First-principles data

Formula; Space group; Case; Method; Result
HfSn2S2TeSe3; Cm, No. 8; -; DFT (LDA); average DOS within approximately ±0.4 eV of the Fermi level 0.269 states/eV per atom
C15 TiCr2; -; Y atom occupying a Cr lattice site (YCr), site fraction 1/16; DFT-PBEsol; average DOS within approximately ±0.4 eV of the Fermi level 0.832 states/eV per atom
ZrPtAl; P-62c, No. 190; Au atom occupying a Pt lattice site (AuPt) (next to 6 Al and 3 Zr), site fraction 1/12; mBEEF; average DOS within approximately ±0.4 eV of the Fermi level 0.426 states/eV per atom
Ba2Ti5O9; P4/mmm, No. 123; neutral interstitial H atom (H(i)), 32-atom host supercell; DFT-HSE06; average DOS within approximately ±0.4 eV of the Fermi level 0.205 states/eV per atom
Sc8Mg3ZnGa4; Pm-3m, No. 221; -; r²SCAN-L; average DOS within approximately ±0.4 eV of the Fermi level 0.674 states/eV per atom
Sc3RuGa2Al3; P31m, No. 157; Cd atom occupying a Ga lattice site (CdGa), site fraction 1/6; optB88-vdW; average DOS within approximately ±0.4 eV of the Fermi level 0.605 states/eV per atom
tetragonal Fe2B; I4/mcm; O substituting for B, 25% O; DFT-HSE06; "average DOS within approximately ±0.4 eV of the Fermi level 0.287 states/eV per atom; degree of spin polarisation around EF -45.73 %; total magnetic moment per cell 23.22 Bohr magnetons; max. atomic spin moment ms 3.073 Bohr magnetons"
LaYGa2Al2; P-3m1; neutral La vacancy, 24-atom cell; r²SCAN+D3(BJ); average DOS within approximately ±0.4 eV of the Fermi level 0.534 states/eV per atom